Calculated properties

At the DFT (r2SCAN) level, the nitrogen–vacancy pair in germanium-I (experimental lattice constants, q = -3, C_3v point group) shows a mean bond length d_N–Ge from the defect N to its 3 nearest Ge atoms (64-atom host supercell, 1×1×1 k-mesh) of 1.964 angstrom and a total spin magnetic moment of 0 Bohr magnetons.